Computed values

| crystal | space group | case | theory | remark | result |
|---|---|---|---|---|---|
| KMg2Cd2As3(11-20) | R-3m | t_film = 6.6 Å | HSE06 | - | γ_surf 0.52 J/m^2 |
| RaIrPtSe5O | P1 | - | r2SCAN | - | heat of formation -0.70 eV per atom |
| Hf3Zr2CN4 | C2/m | - | LDA | - | DOS within ~0.4 eV of E_F 0.289 states/eV per atom |
| ZrTa2Si2 | P4/mbm | Ti_Zr center, 1/6 substitution | r²SCAN+SOC | - | DOS within ~0.4 eV of E_F 0.292 states/eV per atom |
| Nb2BAs | P63/mmc | (11-20) surface, 6.7 Å film | HSE06 | - | DOS within ~0.2 eV of E_F 0.391 states/eV per atom |
| La2ZnRhO6 | P21/c | - | r2SCAN | - | shortest interatomic distance d_min 1.984 angstrom |
| Ru2CoAl3(11-20) | P-3m1 | t_film = 10.4 Å | r2SCAN | doubtful | DOS within ~0.2 eV of E_F 0.469 states/eV per atom; spin polarization near the Fermi level -7.67 %; maximum local spin moment 1.655 μB |
| Fe2Cu4AlIn7 | C2 | - | r2SCAN | - | DOS within ~0.4 eV of E_F 0.314 states/eV per atom; spin polarization near the Fermi level -21.03 %; maximum local spin moment 2.183 μB; mixing enthalpy with respect to I4/mmm FeCu2Al4 and I4/mmm FeCu2In4 14.14 meV atom⁻¹ |
| Zr6NbMoC8 | C2/m | - | r²SCAN+SOC | - | DOS within ~0.4 eV of E_F 0.236 states/eV per atom |
| Mn4CrO8 | C2/m | Ni_Mn center (site 2 of 3), 1/8 substitution | r2SCAN | not the ground state | lattice parameter a 10.29 angstrom; lattice constant b 5.723 angstrom; cell length c 5.899 angstrom; ⟨d_NN⟩ (dopant site, 6-fold coordination) 2.083 angstrom; ΔV_atom/V_atom -2.956 % |
| Zr2MoWSi2 | C2/m | - | AM05 | doubtful: it includes the strain energy of another functional's geometry | mixing enthalpy with respect to I4/mmm ZrMoSi and I4/mmm ZrWSi 0.88 meV atom⁻¹ |
| PbCaZnS3 | Cmcm | - | SevenNet-0 (machine-learned potential) | - | cell volume per atom 23.9 Å3/atom |
| Ti2Pt3Zn2(0001) | R-3m | t_film = 13.2 Å | LDA | doubtful: it includes the strain energy of another functional's geometry | γ_surf 1.08 J/m^2 |
| M-type LuTaO4 | C2/c | Pt substituting for Ta, 1 in 4 | r²SCAN+rVV10 | - | total spin moment m_s of the cell 1 μB; maximum local spin moment 0.398 μB |
| Fe2Pt2Ni5 | C2/m | - | vdW-DF-cx | - | calculated E_g 0.00 eV |
| Sr2YCu3O6 | P4/mmm | (101) surface, 3.6 Å film | PBEsol+DMFT | doubtful: the result may have an error that comes from the set-up or the analysis | largest persistent d-electron local moment in the paramagnet 0.001 μB; largest instantaneous d-shell moment m_inst 0.236 μB; quasiparticle mass enhancement 1.000 |
| CoAl6Si2 | P31m | V_Si (q = 0) center, supercell size: 27 atoms | r2SCAN | - | DOS within ~0.4 eV of E_F 0.307 states/eV per atom |
| Sn3TeSe8 | - | I_Se center (next to 3 Sn) in a sheet, 1/24 substitution | r2SCAN | - | lattice parameter a 7.771 angstrom; z_max − z_min of the atomic positions 3.611 angstrom; ⟨d_NN⟩ (dopant site, 3-fold coordination) 3.142 angstrom; areal strain based on area per atom 1.042 % |
| MgBeSnPbP4 | I-4 | - | PBEsol | - | elastic stiffness coefficient c33 103.7 GPa; elastic stiffness coefficient c44 42.03 GPa; highest phonon frequency at q = 0 for the cell used in the calculation 539.4 cm^-1; mixing enthalpy with respect to I-4 MgBeSn2P4 and I-4 MgBePb2P4 6.130 meV atom⁻¹; ν_H 0.286; aggregate compressional wave velocity V_P 4.930 km s⁻¹ |
| W4Mo3 | C2/m | - | r2SCAN | - | shortest interatomic distance d_min 2.736 angstrom |
| Ca2RuH6 | Fm-3m | (111) surface, 8.2 Å film | evGW0@r²SCAN | doubtful | calculated E_g 4.42 eV |
| SiO2 | P1 | vanadium substituting for silicon (site 2 of 4), 1/16 substitution | LDA+U | - | total spin moment m_s of the cell 1 μB; maximum local spin moment 0.944 μB |
| MnAu3 | - | (100) slab, ~8 Å thick, outermost Au replaced by Pd | PBEsol | - | net spin moment 1.15 μ_B/atom |
| CoAu5In4 | Cm | - | PBEsol | - | bulk modulus 110 GPa |